1. MoVSSe3 (P3m1, no. 156), P replacing Se (site 1 of 3), biaxial ε∥ = -1% on (0001), 8.33% P: DFT-LDA D(E) averaged from about 0.4 eV below to about 0.4 eV above EF 0.516 states/eV per atom, spin polarization near EF -12.23 %, total magnetic moment per cell 2.325 μ_B, maximum local spin moment 0.670 μ_B
2. Ba2SrHfTi2O9 (Cmmm, no. 65): DFT (PBEsol) electron band mass 0.63 m₀
3. ordered W0.5Mo0.5N (P-6m2, no. 187): DFT (PBEsol) D(E) averaged from about 0.2 eV below to about 0.2 eV above EF 0.513 states/eV per atom, mean Fermi speed 6.400 10⁵ m/s
4. LiCuO2 (C2/m), (100) surface, 12.5 Å film: LAK (remark: doubtful: it includes the strain energy of another functional's geometry) surface energy γ 0.26 J/m²
5. AgCuCd (Imma, no. 74): DFT (PBEsol) cell volume per atom 16.4 Å3/atom
6. PtPdSi2 (Pmn21, no. 31), (100) facet, 7.1 Å thick film: DFT-LDA mean nearest-neighbor separation 2.365 Å, separation of the film's two opposite outermost atomic planes 5.219 Å, smallest interatomic separation 2.334 Å
7. ordered W0.5Mo0.5 (Cmme, no. 67), (010) facet, 8.9 Å thick film: DFT (PBE) D(E) averaged from about 0.2 eV below to about 0.2 eV above EF 0.798 states/eV per atom
8. fluorite-type AuIn2, Ag replacing Au, 12.5% Ag doping: PW91 D(E) averaged from about 0.4 eV below to about 0.4 eV above EF 0.321 states/eV per atom
9. Pb2TiSnO6 (Amm2, no. 38), (010) facet, 8.0 Å thick film: DFT (PBE) valence band maximum below the vacuum level 5.34 eV
10. ordered Hf0.5Zr0.5Si0.5Ge0.5O4 (I-4m2, no. 119): SCAN formation enthalpy -3.17 eV atom⁻¹
11. HfNbCN (R3m, no. 160), (11-20) facet, 9.5 Å thick film: DFT (PBEsol) work function Φ 3.41 eV
12. ordered NiGe0.5Si0.5 (Pmc21, no. 26), (010) facet, 5.7 Å thick film: DFT (PBEsol) D(E) averaged from about 0.2 eV below to about 0.2 eV above EF 0.645 states/eV per atom
13. LiTbPb (F-43m, no. 216): DFT (PBEsol) cell parameter a 6.620 Å, D_calc 8.542 g/cm³, mean nearest-neighbor separation 2.866 Å, mean bond length at the Li site for 8-fold coordination 2.866 Å
14. SnPbSi10Ge12 (P1, no. 1): r2SCAN meta-GGA theoretical maximum bandgap in the neighbourhood of the Fermi energy 0.682 eV, theoretical E_gap (HOMO-LUMO) 0.682 eV
15. ordered Ge0.5Si0.5O2 (Pc, no. 7), (010) facet, 15.3 Å thick film: PET-OMAD-S (machine-learned potential) surface energy γ 1.69 J/m²
16. ordered ZrNCl0.5Br0.5 (R3m, no. 160): HSE06 hybrid DFT theoretical VBM–CBM gap 2.62 eV